Computed values

r2SCAN+DMFT at 600 K gives Li3MnN2 (space group Ibam) (double counting: following, bands: r2scan, kelvin: 600) a percentage of magnetic-ion-derived states at the poorer edge of the DMFT gap Eg, reported as 0 if Eg is zero or set by a wide band of 0.00 %.
r²SCAN predicts that monoclinic CaAuAlO4 (space group P2_1/c) has a net magnetization of 0.0 μB/atom.
r2SCAN+U gives the (21-30) surface of wurtzite MnO (space group P63mc) a surface energy per unit area of 1.1 J/m^2.
r²SCAN predicts that monoclinic In2IrO5 (space group Pc) has a net magnetization of 0.0 μB/atom.
r2SCAN+rVV10 predicts that monoclinic BiSbF (space group C2/m) has an average volume per atom of 30 Å³/atom.
r2SCAN+U predicts that monoclinic MnFe2F9 (space group C2/c) has a G of 34 GPa and a Young's modulus (Y) of 73 GPa.
r²SCAN gives monoclinic BaGa3SbO5 (space group P2_1) an average volume per atom of 16 Å³/atom.
derived from r2SCAN and from AFQMC on cohesion (with the RPA's size correction) predicts that orthorhombic BeCN2 (space group Pnma) has a volumetric cohesive energy E_coh/V from auxiliary-field QMC of 0.737 eV/Å³.